DFT results

HfTi2Te6, sheet
functional: DFT (r2SCAN)
lattice constant a: 6.710 Å
height between the outermost atoms: 3.428 Å

Zn2SeTe (P3m1), bromine substitutional on tellurium (site 4 of 4), sublattice concentration 1/12
functional: DFT (r2SCAN)
lattice constant a: 4.172 Å
lattice constant c: 27.30 Å
mean distance from the doped site to its 4 nearest neighbours: 2.694 Å
change in volume per atom: 0.386 %

Bi2CuPd9 (P4/mmm), lead substitutional on bismuth, sublattice concentration 1/4
functional: DFT (r2SCAN)
lattice constant a: 4.043 Å
lattice constant c: 11.85 Å
mean distance from the doped site to its 12 nearest neighbours: 2.872 Å
change in volume per atom: -0.339 %

1T-PtSe2, magnesium substitutional on platinum, dopant: Mg, 5.56%
functional: r²SCAN+D3(BJ)
lattice constant a: 3.741 Å
lattice constant c: 5.117 Å
mean distance from the doped site to its 6 nearest neighbours: 2.640 Å
change in volume per atom: -1.526 %

Mo2Ti2N3 (I4/mmm)
functional: DFT (r2SCAN)
lattice constant a: 4.230 Å
lattice constant c: 8.358 Å

Sn3Ge5S3Te5 (Pm), antimony substitutional on tellurium (site 2 of 5), dopant: Sb, 10%
functional: r²SCAN+rVV10
lattice constant a: 8.610 Å
lattice constant b: 4.121 Å
lattice constant c: 11.91 Å
mean distance from the doped site to its 6 nearest neighbours: 2.933 Å
change in volume per atom: -1.998 %

Cu2ZnSnSe4 (I-42m), Ge substituting for Se, 1 in 16
functional: DFT (r2SCAN)
lattice constant a: 5.673 Å
lattice constant c: 11.48 Å
mean distance from the doped site to its 4 nearest neighbours: 2.457 Å
change in volume per atom: -0.101 %

Zn3Mg5O8 (R-3m), aluminum substitutional on magnesium (site 1 of 3), dopant: Al, 6.67%
functional: DFT (r2SCAN)
lattice constant a: 3.001 Å
lattice constant c: 58.91 Å
mean distance from the doped site to its 6 nearest neighbours: 1.971 Å
change in volume per atom: 1.252 %